{"formula": "MoW3S6Se2", "sg": "Cm", "xc": "r²SCAN", "remark": "doubtful", "electron band mass [mₑ]": 0.52}
{"formula": "Rb", "sg": "Im-3m", "xc": "PET-OMat-S (machine-learned potential)", "K0 [GPa]": 4, "measured": "bulk modulus = 2.5 GPa (bcc)"}
{"formula": "In2AlAs3", "sg": "Imm2", "case": "keeping the In2AlP3 lattice", "xc": "GGA-PBEsol", "remark": "without LO-TO splitting", "highest Γ-point phonon frequency [cm-1]": 390}
{"formula": "VWO5", "sg": "Pmn21", "case": "spin-restricted", "xc": "GGA-PBE", "N(E) within ~0.4 eV of EF [states/eV per atom]": 0.353, "ΔE with respect to the FM-initialized state [meV per V atom]": 151.8}
{"formula": "Sr3HfTi2O9", "sg": "P-3m1", "xc": "r²SCAN", "remark": "doubtful", "mh* (harmonic average over directions) [mₑ]": 1.193}
{"formula": "SrMnTiSe4", "sg": "Imma", "case": "-1.5% biaxial strain in the (001) plane", "xc": "PET-OMat-S (machine-learned potential)", "E_strain [meV atom⁻¹]": 2.516, "average in-plane stress (σxx + σyy)/2 (tensile > 0) [GPa]": -1.002}
{"formula": "tetragonal CuMnAs", "sg": "P4/nmm", "xc": "GGA-PBE", "calculated band gap [eV]": 0.0}
{"formula": "AuNiO2", "sg": "P-4m2", "case": "uniaxially strained by +1.2% along [110]", "xc": "PET-OMat-S (machine-learned potential)", "E_strain [meV atom⁻¹]": 0.113, "uniaxial stress (+ tensile, − compressive) [GPa]": 0.206}
{"formula": "thorium disilicide (ThSi2)", "sg": "Fm-3m", "xc": "GGA-PBEsol", "heat of formation [eV per atom]": 0.2, "measured": "ThSi2 (phase not stated): formation enthalpy = -39.9 kcal/mol"}
{"formula": "NaBaNbBiO6", "sg": "F-43m", "case": "pressure: 8 GPa", "xc": "rSCAN", "N(E) within ~0.2 eV of EF [states/eV per atom]": 0.158}
{"formula": "PtCu6", "sg": "R-3m", "case": "pressure: 10 GPa", "xc": "PET-OMAD-S (machine-learned potential)", "mean atomic volume [Å^3/atom]": 11}
{"formula": "Cu3Zn2Al5", "sg": "Cm", "case": "uniaxially strained by -2.4% along [001]", "xc": "GGA-PBEsol", "longest Zn–X distance (X = first-shell neighbor) [angstrom]": 2.745, "mean ε_trans [%]": 0.847}
{"formula": "ZrVC2", "sg": "P4/mmm", "case": "-1.5% biaxial strain in the (001) plane", "xc": "GGA-PBE", "electronic density of states at the Fermi level N(EF) [states/eV per atom]": 0.508, "mean Fermi velocity ⟨vF⟩ [10⁵ m/s]": 3.820, "E_strain [meV atom⁻¹]": 9.333, "average in-plane stress (σxx + σyy)/2 (tensile > 0) [GPa]": -9.025}
{"formula": "Zr4WC5", "sg": "R-3m", "case": "-1.2% uniaxial strain along [0001]", "xc": "GGA-PBEsol", "mean atomic volume [Å^3/atom]": 12}
{"formula": "ordered Ga0.5Al0.5Sb", "sg": "Cm", "case": "uniaxially strained by +0.8% along [001]", "xc": "LDA", "longest Ga–X distance (X = first-shell neighbor) [angstrom]": 2.640, "mean ε_trans [%]": -0.235}
{"formula": "V2HfMoS8", "sg": "Cmmm", "xc": "GGA-PBEsol", "magnetic moment [Bohr magnetons per atom]": 0.1}